Simulation summary

With r2SCAN+rVV10, we obtain for the band of the Si-O stretch of O bonded to Hf and Si (mixed with the Hf-O stretch of O bonded to Hf and Si; one mode per cell) at the reacting site after the step Hf-O-H* + AlMe3 → Hf-O-AlMe2* + CH4 (earlier: HfCl4 binds at O-H and loses Cl as HCl, then H2O replaces the grafted group's Cl with OH, releasing HCl (three times)) on Q³ α-cristobalite SiO$_{2}$(101) surface (4.9 SiOH nm⁻²) (1.6 nm² supercell) (remark: not checked against measurements; the product may have lower forms) an IR band intensity per simulation cell (electric field along the surface normal) of 230 km/mol.